Simulation summary

NiMnLi4Ge2S8 (space group #38) by DFT (r2SCAN) → largest spin moment on one atom 4.199 μB
AlCoCa2O6 (space group #12) by hybrid DFT (HSE06) (remark: doubtful: the run may have ended in a false, metastable or unconverged electronic or spin state) → largest spin moment on one atom 0.997 μB